Computed values

compound, system, theory, remark, result
H-terminated Si(001)-(2×1) under +1.5% biaxial strain, "reaction Si3H8(g) + H* → SiH3* + Si2H6(g) (exchange with a surface group; the molecule's Si atom gives one of its own H atoms to the leaving group, and takes the surface's) at a surface Si atom, surface cell area 2.44 nm²", transition-state theory on HSE06-D3(BJ)//r2SCAN+rVV10, not checked against measurements, "log10 of the rate of crossing the barrier in s⁻¹ (from the gas at 1 Torr, per free site, 400 °C) -8.7; log10 of the rate of crossing the barrier in s⁻¹ (from the gas at 1 Torr, per free site, 600 °C) -6.2; log10 of the rate of crossing the barrier in s⁻¹ (from the gas at 1 Torr, per free site, 800 °C) -4.7; log10 of the rate of crossing the barrier in s⁻¹ (from the gas at 1 Torr, per free site, 1000 °C) -3.6; log10 of the rate constant of crossing the barrier in s⁻¹ (from the adsorbed state, 400 °C) -1.4; log10 of the rate constant of crossing the barrier in s⁻¹ (from the adsorbed state, 600 °C) 1.9"
α-cristobalite SiO2(101) with 4.9 NH2 per nm², "etch step (*O)SiF3 + HF(g) → *OH + SiF4(g) (HF breaking the last Si-O back bond; once the site has reacted with 2 HF), 1.63 nm² supercell", transition-state theory on rev-vdW-DF2//r2SCAN+rVV10, "r2SCAN+rVV10 missed its lab check on barriers; the surface is metastable, as it has a lower form", "log10 of the rate of crossing the barrier in s⁻¹ (from the gas at 1 Torr, per free site, 250 °C) -1.0; log10 of the rate of crossing the barrier in s⁻¹ (from the gas at 1 Torr, per free site, 600 °C) 0.2; log10 of the rate constant of crossing the barrier in s⁻¹ (from the adsorbed state, 25 °C) -5.3; log10 of the rate constant of crossing the barrier in s⁻¹ (from the adsorbed state, 250 °C) 2.3; log10 of the rate constant of crossing the barrier in s⁻¹ (from the adsorbed state, 600 °C) 6.4"
H-passivated Ge(110), "reaction Si2Cl6(g) + H* → SiCl3* + SiHCl3(g) (exchange with a surface group; the two bonds swap partners) at a surface Ge atom, surface cell area 1.36 nm²", transition-state theory on rev-vdW-DF2//r2SCAN+rVV10, not checked against measurements, "log10 of the rate of crossing the barrier in s⁻¹ (from the gas at 1 Torr, per free site, 300 °C) -16.2; log10 of the rate of crossing the barrier in s⁻¹ (from the gas at 1 Torr, per free site, 400 °C) -13.7; log10 of the rate of crossing the barrier in s⁻¹ (from the gas at 1 Torr, per free site, 500 °C) -11.9; log10 of the rate constant of crossing the barrier in s⁻¹ (from the adsorbed state, 300 °C) -6.7; log10 of the rate constant of crossing the barrier in s⁻¹ (from the adsorbed state, 400 °C) -3.9; log10 of the rate constant of crossing the barrier in s⁻¹ (from the adsorbed state, 500 °C) -1.8"